First-principles data

Compound, Case, Method, Remark, ⁷³Ge isotropic HF parameter a [MHz], Anisotropic ⁷³Ge hyperfine coupling constant b (A∥ = a + 2b) [MHz]
zinc-blende SiGe, "substitutional Mn on the Si site, an ordered alloy, charge 0, spin 3/2, about C3v symmetry, nucleus: Ge with 3 Si at 2.38 Å and 1 Mn at 2.45 Å, 2.45 Å from the atom with the most spin", DD-PBE0 on HSE06 geometries, "may be spin-contaminated; sensitive to the k-mesh; rough, as it's sensitive to the k-mesh; the isotropic part lacks core polarization", 3.88, -0.38